DFT results

DFT-r2SCAN predicts that BaZn(BO3)F [P-6, No. 174] has a high-frequency dielectric constant ε∞ (r2SCAN) of 2.90.